First-principles data

compound & symmetry & functional & result \\
\hline
BiO$_6$RhSr$_3$ & No. 167 & r²SCAN & vibrational Helmholtz free energy at 50 K 49 meV/atom; vibrational Helmholtz free energy at 100 K 47 meV/atom; vibrational Helmholtz free energy at 200 K 34 meV/atom; vibrational Helmholtz free energy at 298 K 12 meV/atom; vibrational Helmholtz free energy at 600 K -94 meV/atom; vibrational Helmholtz free energy at 1000 K -293 meV/atom \\
Ag2 Cu1 Ta1 Te4 & No. 111 & r²SCAN and r²SCAN+rVV10 & largest electro-optic tensor element r$_{ij}$ 0.60 pm/V; max. electro-optic FOM (n³r) 11.4 pm/V; maximum electro-optic figure of merit n³r/ε (ε along the field) 1.36 pm/V \\
Ni$_2$O$_7$S & No. 31 & r²SCAN+U and HSE06 & highest polar LO phonon frequency 1224 1/cm \\
F$_6$FeTi & No. 2 & HSE & high-frequency dielectric constant 2.51; refractive index n 1.59; birefringence Δn 0.067; R (below E$_g$) 0.051; electronic polarisability 8.62 Å³ per formula unit \\